- Cu2HgSiTe2S2 (space group C2): HSE06 with spin-orbit coupling HSE06 Rashba fraction of the VBM spin texture 33 %
- Bi(CO3)F (space group Amm2, #38): HSE06 with spin-orbit coupling HSE06 Rashba fraction of the VBM spin texture 0.00 %
- Pb2BiAsF4 (space group P3m1): HSE06 with spin-orbit coupling HSE06 Rashba fraction of the VBM spin texture 100 %
- PbGeTeSe (space group R3m): HSE06 with spin-orbit coupling HSE06 Rashba fraction of the VBM spin texture 100 %